Compound & Symmetry & Theory & Result & lab value \\
\hline
orthorhombic GdTiO₃ & - & r2SCAN+U & ρ_calc 7.09 g/cc; decomposition energy (negative if stable) -60 meV per atom & - \\
RhIrAl₂ & Fm-3m & r2SCAN meta-GGA & ρ_calc 10.88 g/cc; decomposition energy (negative if stable) -2 meV per atom; cohesive energy 6.04 eV per atom; DOS(EF) 0.29 per eV per atom & - \\
Cu₂WO₄ & P-1 & r2SCAN meta-GGA & ρ_calc 7.10 g/cc; decomposition energy (negative if stable) 54 meV per atom; cohesive energy 5.36 eV per atom & - \\
HoPd₂B₂C & I4/mmm & r2SCAN meta-GGA & ρ_calc 9.06 g/cc; decomposition energy (negative if stable) 91 meV per atom; DOS(EF) 0.46 per eV per atom & - \\
germanium nitride & P31c & r2SCAN meta-GGA & ρ_calc 5.24 g/cc; decomposition energy (negative if stable) -155 meV per atom; cohesive energy 4.56 eV per atom & density 5.25 g/cm³ (α) \\
PdBe₄B & R3m & r2SCAN meta-GGA & ρ_calc 5.01 g/cc; decomposition energy (negative if stable) 136 meV per atom; cohesive energy 4.41 eV per atom; DOS(EF) 0.16 per eV per atom & - \\
TiHg₂ & P-3m1 & optB86b-vdW & ρ_calc 12.72 g/cc; decomposition energy (negative if stable) 172 meV per atom; DOS(EF) 1.01 per eV per atom & - \\
Mg4RhCu & I422 & r2SCAN meta-GGA & ρ_calc 4.07 g/cc; decomposition energy (negative if stable) -14 meV per atom; cohesive energy 2.98 eV per atom; DOS(EF) 0.19 per eV per atom & - \\